| formula | symmetry | case | theory | remark | result | expt. |
|---|---|---|---|---|---|---|
| maldonite (Au2Bi) | - | - | PBE | - | N(E) within ~0.2 eV of EF 0.237 states/eV per atom | - |
| HfNb2TiO8 | Pmm2 | - | SevenNet-l3i5 (machine-learned potential) | - | wavenumber of the lowest-lying optical phonon at the Brillouin zone centre (negative if imaginary) -67.25 1/cm | - |
| CaCu2O2 | I41/amd, No. 141 | +2% biaxial strain in (001), no Poisson relaxation | PBE | - | calculated Eg (direct) 1.655 eV | - |
| η2-AlCu | - | +3% biaxial strain in (001), no Poisson relaxation | r²SCAN | - | calculated VBM–CBM gap 0.00 eV | unstrained AlCu (C2/m): band gap = 0 eV (metallic, no gap) |
| Nd2Ni3SiGe4 | Ibam | - | PBE | - | enthalpy of formation -0.68 eV per atom | - |
| ordered Sr0.5Ca0.5CoO2 | I4/mmm, No. 139 | - | MACE-MPA-0 (machine-learned potential) | - | volume per atom 13.1 A^3/atom | - |
| Zr3Cu4Ge2 | P-62m, No. 189 | +2% uniaxial deformation along [1-100], cell otherwise fixed | PBEsol | - | calculated VBM–CBM gap 0.00 eV | - |
| ZrWSn2S4 | P-6m2, No. 187 | ε_biax = +1.5% in the (0001) plane | rev-vdW-DF2 | - | volume per atom 22.6 A^3/atom | - |
| W6Ag | Fmmm, No. 69 | ε_biax = -1.6% in the (100) plane | PBEsol | doubtful | E_strain 10.33 meV atom⁻¹ | - |
| Ca3Au3SbPAs | P-6, No. 174 | lattice fixed to that of Ca3Ag3SbPAs | PBEsol | - | mean distance to the closest neighbouring atom 2.745 Å; mean distance between the gold site and the 12 closest atoms 3.112 Å | - |
| ordered Ca0.5Ba0.5SnO3 | P4/mmm, No. 123 | - | PBE | - | wavenumber of the lowest-lying optical phonon at the Brillouin zone centre (negative if imaginary) -125.8 1/cm; average high-frequency dielectric constant 4.651; directionally averaged long-wavelength refractive index 2.157 | - |
| ZrO2 | Fm-3m, No. 225 | pressurized to 16 GPa | PBEsol | - | a 4.960 Å; crystal density 6.706 g/cm³; mean distance to the closest neighbouring atom 2.148 Å | ZrO2 (cubic fluorite, Fm-3m): a = 5.12 Å (value depends on stabiliser content); ZrO2 (cubic, Fm-3m) at ambient pressure: density = 5.89 g/cm³ (single crystal, synthetic gem cubic zirconia) |
| ordered LiTa0.5Nb0.5O3 | Fm-3m, No. 225 | pressurized to 2.5 GPa | r²SCAN | - | a 7.835 Å; crystal density 5.300 g/cm³; mean distance to the closest neighbouring atom 2.120 Å; shortest Li–neighbor distance in the first coordination shell 2.770 Å; maximum distance from Li to its first-shell neighbors 2.770 Å; ΔV/V -1.157 % | - |
| ordered Si0.5Ge0.5 | P63/mmc, No. 194 | - | r²SCAN+SOC | doubtful: it includes the strain energy of another functional's geometry | enthalpy of formation 0.47 eV per atom | - |
| AlMoCo6 | P-6m2, No. 187 | ε_biax = -0.8% in the (11-20) plane | PBE | - | out-of-plane strain ε⊥ for the (11-20) orientation 0.780 % | - |
| TaAs2 | C2/m, No. 12 | ε_biax = -0.8% in the (010) plane | PET-OMAD-S+D3(BJ) (machine-learned potential) | - | E_strain 2.130 meV atom⁻¹; average in-plane stress (tensile positive) -2.514 GPa | - |